Simulation summary

DFT (PBEsol) run on SnHg3SeTe3 (R3m, rhombohedral) finished: formation energy per atom = -0.15 eV atom⁻¹
PET-OMat-S (machine-learned potential) run on LuCuSe2 (Pnma, orthorhombic) finished: formation energy per atom = -1.18 eV atom⁻¹